Calculated properties

r2SCAN+rVV10 predicts that 3-atom nickel cluster on the (0001) surface of ruthenium (best structure from the search, no reaction with the substrate) (remark: this method missed its lab check) has a binding energy per atom against isolated adatoms (positive if bound) of 0.26 eV, an energy to detach one atom as an isolated adatom of 0.54 eV, an energy per atom relative to the bulk metal of 0.55 eV and a binding energy per atom against free atoms (positive if bound) of 4.30 eV.